{"compound": "monoclinic RhTeCl", "space_group": "C2/m, No. 12", "system": "2D slab, 1 layer", "method": "r²SCAN+D3(BJ)", "cleaving energy [J/m^2]": 0.35}
{"compound": "monoclinic ZrVTe4", "space_group": "P2/m, No. 10", "system": "2D slab, 1 layer", "method": "rVV10", "cleaving energy [J/m^2]": 0.48}